Computed values

1. ScNi5 [F-43m, #216], +0.8% biaxial strain in the (111) plane: MVS density of states within about 0.2 eV of the Fermi level 1.368 states/eV per atom
2. YAu3B2 [P6/mmm, #191]: r2SCAN-L density of states within about 0.2 eV of the Fermi level 0.546 states/eV per atom
3. MoN [P63/mmc]: LDA density of states within about 0.2 eV of the Fermi level 0.373 states/eV per atom
4. 2H-tantalum disulfide [P6_3/mmc, #194], -3% biaxial strain in the (0001) plane: rSCAN density of states within about 0.2 eV of the Fermi level 0.706 states/eV per atom